Simulation summary

When Sn2SiGe2 (R3m) (at 8 GPa) is calculated with r2SCAN meta-GGA, the lattice parameter along the a axis is 4.069 Å, the c-axis lattice parameter is 50.59 Å, the mass per unit volume is 5.640 g/cc, the mean NN distance is 2.458 Å, the distance from tin to the closest atom in its first coordination shell is 2.494 Å and the longest Sn–X distance (X = first-shell neighbor) is 2.705 Å. We ran GAM on HgMgZnS3 (Cm, #8) and found that its conduction-band effective mass is 0.18 mₑ.